Calculated properties

| formula | space group | system | theory | result |
|---|---|---|---|---|
| Sb2Te3 (diantimony tritelluride) | Pnma | - | AMSET without the carriers' screening of phonons (r²SCAN's bands fitted to HSE06's, with spin-orbit coupling) | n-type Seebeck coefficient S (10¹⁹ cm⁻³, 600 K, AMSET) -376 μV K⁻¹; Fröhlich scattering rate for electrons in the pristine material at 600 K 101.0 per ps |
| SnHgRb2Te4 | I-42m | temperature: 600, bands: hse06, carriers: electrons, doping: 19 | AMSET without the carriers' screening of phonons (r²SCAN's bands fitted to HSE06's, with spin-orbit coupling) | n-type Seebeck coefficient S (10¹⁹ cm⁻³, 600 K, AMSET) -248 μV K⁻¹; maximum n-type power factor at 600 K (AMSET) 3.2 μW/(cm K²); maximum n-type power factor along the best axis at 600 K (AMSET) 3.3 μW/(cm K²); n-type power factor anisotropy at 600 K (AMSET, best-axis peak over worst-axis value at the same doping) 1.0; maximum n-type thermoelectric figure of merit at 600 K for an assumed κL 0.17 |
| ZnAlSbTe | R3m | - | AMSET without the carriers' screening of phonons (r²SCAN's bands fitted to HSE06's, with spin-orbit coupling) | n-type Seebeck coefficient S (10¹⁹ cm⁻³, 600 K, AMSET) -330 μV K⁻¹; Fröhlich scattering rate for electrons in the pristine material at 600 K 35.8 per ps; relative contribution of polar optical phonons to electron scattering in the pure crystal at 600 K 84 % |
| chalcopyrite copper aluminium ditelluride | - | temperature: 600, carriers: electrons, doping: 19 | AMSET, without screening, in r²SCAN with spin-orbit coupling | n-type Seebeck coefficient S (10¹⁹ cm⁻³, 600 K, AMSET) -348 μV K⁻¹ |
| BiGeTe3 | P-31m | temperature: 600, bands: hse06, carriers: electrons, doping: 19 | AMSET without the carriers' screening of phonons (r²SCAN's bands fitted to HSE06's, without spin-orbit coupling) | n-type Seebeck coefficient S (10¹⁹ cm⁻³, 600 K, AMSET) -261 μV K⁻¹; maximum n-type power factor at 600 K (AMSET) 14.1 μW/(cm K²); maximum n-type power factor along the best axis at 600 K (AMSET) 14.2 μW/(cm K²); n-type power factor anisotropy at 600 K (AMSET, best-axis peak over worst-axis value at the same doping) 1.0; maximum n-type thermoelectric figure of merit at 600 K for an assumed κL 0.59 |
| HgMgTe2 | I-42d | temperature: 600, bands: hse06, carriers: electrons, doping: 19 | AMSET without the carriers' screening of phonons (r²SCAN's bands fitted to HSE06's, with spin-orbit coupling) | n-type Seebeck coefficient S (10¹⁹ cm⁻³, 600 K, AMSET) -149 μV K⁻¹; maximum n-type power factor at 600 K (AMSET) 3.0 μW/(cm K²); maximum n-type power factor along the best axis at 600 K (AMSET) 3.1 μW/(cm K²); n-type power factor anisotropy at 600 K (AMSET, best-axis peak over worst-axis value at the same doping) 1.1; maximum n-type thermoelectric figure of merit at 600 K for an assumed κL 0.16 |
| SbSiTe3 | R-3 | - | AMSET without the carriers' screening of phonons (r²SCAN's bands fitted to HSE06's, with spin-orbit coupling) | n-type Seebeck coefficient S (10¹⁹ cm⁻³, 600 K, AMSET) -194 μV K⁻¹; Fröhlich scattering rate for electrons in the pristine material at 600 K 60.4 per ps |
| ZnBeTe2 | P-4m2 | - | AMSET without the carriers' screening of phonons (r²SCAN's bands fitted to HSE06's, with spin-orbit coupling) | n-type Seebeck coefficient S (10¹⁹ cm⁻³, 600 K, AMSET) -259 μV K⁻¹; Fröhlich scattering rate for electrons in the pristine material at 600 K 66.9 per ps; relative contribution of polar optical phonons to electron scattering in the pure crystal at 600 K 95 %; n-type electrical conductivity from AMSET at a carrier density of 10¹⁹ cm⁻³ and T = 600 K 77 S/cm |
| HfMgLi2S4 | C2/m | temperature: 600, bands: hse06, carriers: electrons, doping: 19 | AMSET without the carriers' screening of phonons (r²SCAN's bands fitted to HSE06's, with spin-orbit coupling) | n-type Seebeck coefficient S (10¹⁹ cm⁻³, 600 K, AMSET) -360 μV K⁻¹; maximum n-type power factor at 600 K (AMSET) 4.4 μW/(cm K²); maximum n-type power factor along the best axis at 600 K (AMSET) 12.4 μW/(cm K²); n-type power factor anisotropy at 600 K (AMSET, best-axis peak over worst-axis value at the same doping) 214.8; maximum n-type thermoelectric figure of merit at 600 K for an assumed κL 0.22 |
| Ga3Cu3Te4Se2 | C2 | - | AMSET without the carriers' screening of phonons (r²SCAN's bands fitted to HSE06's, with spin-orbit coupling) | n-type Seebeck coefficient S (10¹⁹ cm⁻³, 600 K, AMSET) -172 μV K⁻¹; Fröhlich scattering rate for electrons in the pristine material at 600 K 19.8 per ps; relative contribution of polar optical phonons to electron scattering in the pure crystal at 600 K 89 %; n-type electrical conductivity from AMSET at a carrier density of 10¹⁹ cm⁻³ and T = 600 K 400 S/cm |
| chalcopyrite cadmium silicon diarsenide | - | - | AMSET without the carriers' screening of phonons (r²SCAN's bands fitted to HSE06's, with spin-orbit coupling) | n-type Seebeck coefficient S (10¹⁹ cm⁻³, 600 K, AMSET) -288 μV K⁻¹; Fröhlich scattering rate for electrons in the pristine material at 600 K 34.4 per ps; relative contribution of polar optical phonons to electron scattering in the pure crystal at 600 K 90 %; n-type electrical conductivity from AMSET at a carrier density of 10¹⁹ cm⁻³ and T = 600 K 160 S/cm |
| ZrGeTe4 | Cmc21 | temperature: 600, bands: hse06, carriers: electrons, doping: 19 | AMSET without the carriers' screening of phonons (r²SCAN's bands fitted to HSE06's, with spin-orbit coupling) | n-type Seebeck coefficient S (10¹⁹ cm⁻³, 600 K, AMSET) -348 μV K⁻¹; maximum n-type power factor at 600 K (AMSET) 22.7 μW/(cm K²); maximum n-type power factor along the best axis at 600 K (AMSET) 41.7 μW/(cm K²); n-type power factor anisotropy at 600 K (AMSET, best-axis peak over worst-axis value at the same doping) 3.4; maximum n-type thermoelectric figure of merit at 600 K for an assumed κL 0.85 |
| chalcopyrite ZnSiSb2 | - | - | AMSET without the carriers' screening of phonons (r²SCAN's bands fitted to HSE06's, with spin-orbit coupling) | n-type Seebeck coefficient S (10¹⁹ cm⁻³, 600 K, AMSET) -420 μV K⁻¹; Fröhlich scattering rate for electrons in the pristine material at 600 K 9.7 per ps |
| GeSiO4 | P3121 | temperature: 600, bands: hse06, carriers: electrons, doping: 19 | AMSET without the carriers' screening of phonons (r²SCAN's bands fitted to HSE06's, with spin-orbit coupling) | n-type Seebeck coefficient S (10¹⁹ cm⁻³, 600 K, AMSET) -264 μV K⁻¹; maximum n-type power factor at 600 K (AMSET) 2.0 μW/(cm K²); maximum n-type power factor along the best axis at 600 K (AMSET) 2.1 μW/(cm K²); n-type power factor anisotropy at 600 K (AMSET, best-axis peak over worst-axis value at the same doping) 1.1; maximum n-type thermoelectric figure of merit at 600 K for an assumed κL 0.10 |
| ZnCdHg2S4 | I-4 | temperature: 600, bands: hse06, carriers: electrons, doping: 19 | AMSET without the carriers' screening of phonons (r²SCAN's bands fitted to HSE06's, with spin-orbit coupling) | n-type Seebeck coefficient S (10¹⁹ cm⁻³, 600 K, AMSET) -155 μV K⁻¹; maximum n-type power factor at 600 K (AMSET) 3.0 μW/(cm K²); maximum n-type power factor along the best axis at 600 K (AMSET) 3.0 μW/(cm K²); n-type power factor anisotropy at 600 K (AMSET, best-axis peak over worst-axis value at the same doping) 1.1; maximum n-type thermoelectric figure of merit at 600 K for an assumed κL 0.15 |
| GaAs (gallium monoarsenide) | - | - | AMSET without the carriers' screening of phonons (r²SCAN's bands fitted to HSE06's, with spin-orbit coupling) | n-type Seebeck coefficient S (10¹⁹ cm⁻³, 600 K, AMSET) -126 μV K⁻¹; Fröhlich scattering rate for electrons in the pristine material at 600 K 11.3 per ps; relative contribution of polar optical phonons to electron scattering in the pure crystal at 600 K 88 %; n-type electrical conductivity from AMSET at a carrier density of 10¹⁹ cm⁻³ and T = 600 K 964 S/cm |